We ran r²SCAN on Cr₅WV₆ (Cmmm, orthorhombic) and found that its site-resolved magnetic moment (W) is 0.24 Bohr magnetons.

When PuCrCdO₆ (P3̄1c, trigonal) is calculated with r²SCAN, the site-resolved magnetic moment (Cr) is 2.11 Bohr magnetons, the site-resolved magnetic moment (Pu) is 1.68 Bohr magnetons and the site-resolved magnetic moment (O) is -0.09 Bohr magnetons.